Computed values

* Si, interstitial titanium atom, charge +2, spin 1, about C3v symmetry, nucleus: Ti with 10 Si at 2.48 to 2.81 Å, part of the defect and with the most spin: PBEsol on HSE06 geometries (remark: transition-metal guests' couplings missed their lab check; the orbital term is left out, and may be large) ⁴⁷Ti anisotropic hyperfine coupling b (A∥ = a + 2b) 1.16 MHz
* a Si dangling bond (backed by two N and one O) near the interface of Si2N2O on Si(001), 3.5 Å into the amorphous Si2N2O from interface 1, total charge 0, reaction: Si• + HF → Si-F + H: HSE06 + transition-state theory with a kT/h prefactor (remark: one path at one site in one model; the released atom ends up bonded, not free; an end point may not be fully relaxed; not checked against measurements) decadic logarithm of the forward rate constant in 1/s, corrected for zero-point energy, at 125 °C 2.7, decadic logarithm of the forward rate constant in 1/s, corrected for zero-point energy, at 400 °C 7.1, log10 of the backward rate constant in s⁻¹, including ZPE correction, at 125 °C -6.0, log10 of the backward rate constant in s⁻¹, including ZPE correction, at 400 °C 2.0
* bare rutile SnO2(110), ordered monolayer of the phosphonic acid C18H39O3P (R-PO(OH)2 → RPO3H* + H*, R = octadecyl, H* on a surface anion): r2SCAN+rVV10 on rev-vdW-DF2 geometries (remark: this kind of calculation missed its lab check; sensitive to the slab's thickness; at one density or more, not every molecule is bonded to the surface; at one density or more, protons moved, so the layer isn't quite the equation's product; at one density or more, a proton has passed between the heads, so the equation gives their average form) most stable coverage by energy per molecule (among 2.33, 3.11 and 4.66) 2.33 molecules/nm²
* amorphous HfO₂ film surface with an areal OH density of 6.7/nm², butylphosphonic acid adsorbed, surface cell area 1.19 nm², p = 10 Pa: transition-state theory on r2SCAN+rVV10 (remark: not checked against measurements; one patch of a glass that a learned potential made) log10 of the equilibrium fractional coverage by the intact molecule at 250 °C, ignoring reactions 0.0
* a-InGaZnO₄ (cooling rate 3 K/ps), Zn atom (neighbours O at 1.93, 1.97, 2.09 and 2.19 Å; H at 1.82 Å; nearest metal In at 2.95 Å; 1.82 Å from the defect) at interstitial H (charge -1; as H on metal; nearest metals Zn at 1.8 Å, In at 2.0 Å, In at 2.4 Å, Ga at 2.7 Å and Ga at 2.7 Å): HSE06 ΔSCF on r2SCAN geometries (remark: not checked against measurements; a learned potential made the glass; usually not the lowest form at this charge; without the cell's charged background, about 0.2 eV higher per unit of positive charge) Zn 2p BE shift vs. mean Zn BE of the defect-free film -0.29 eV
* alpha-quartz SiO₂, interstitial boron atom, lowest-energy configuration for each charge state: r²SCAN (remark: a doubtful state; not checked against measurements) Ω_rel for q = +3 with EF at the valence-band maximum -7.0 Å^3, relaxation volume in charge state +3 with the Fermi level at the conduction band minimum 37.7 Å^3, slope of defect formation energy vs. (001) biaxial tensile strain, charge state +3, Fermi level at VBM 39 meV/%, strain derivative of the defect formation energy for uniaxial stress along [100] (tensile strain positive), charge state +3, EF at the VBM, minimum over defect orientations 10 meV/%, maximum strain derivative of the defect formation energy over orientations, uniaxial tension along [100], charge state +3, Fermi level at the VBM 24 meV/%
* cubic Cu [Fm-3m, No. 225], free-standing (110) nanofilm (thickness 0.76 nm), slab of 6 atomic layers, ordered H adlayer (5.5 atoms/nm²) on the top surface, 300 K, transport along [1-10], projected onto atomic spheres: r²SCAN fraction of the ballistic conductance carried by the adsorbed H atoms 0.4 %, ballistic conductance projected onto layer 1 from the top, normalized to the total 15.7 %, ballistic conductance projected onto layer 2 from the top, normalized to the total 17.1 %, ballistic conductance projected onto layer 3 from the top, normalized to the total 17.1 %, ballistic conductance projected onto layer 4 from the top, normalized to the total 17.2 %, ballistic conductance projected onto layer 5 from the top, normalized to the total 16.4 %
* hydrogen-covered silicon (001)-2×1 surface with a single subsurface phosphorus atom immediately under the reacting site, reaction GeH4(g) + H* → GeH3* + H2(g) (exchange with a surface group; the molecule's Ge atom gives one of its own H atoms to the leaving group, and takes the surface's) at a surface Si atom, cell cross-section 2.36 nm² parallel to the surface: r2SCAN+rVV10 (remark: not checked against measurements) adsorption energy of the reactant before it reacts (negative values mean binding) -0.19 eV, reaction energy ΔE, separated reactants → separated products, at the most favorable site found -0.29 eV